[LAK + Landauer transport] interstitial F at a high-Σ asymmetric grain boundary in bcc Mo (Σ75, (3 -4 0)/(2 -11 10), 52.2°), site ranked 67 of 129 from the most stable by a learned potential, 0.67 solute atoms per nm² (remark: the same calculation in r2SCAN missed its lab check on pure metals' clean boundaries): ΔRA relative to the clean boundary = 0.084 fΩ m², Sharvin-corrected specific resistance = 1.08 fΩ m², electron reflection coefficient R (mean), (3 -4 0) side incidence = 55.5 %, electron reflection coefficient R (mean), (2 -11 10) side incidence = 54.8 %, areal Landauer conductance = 0.5094 ×10¹⁵ S/m²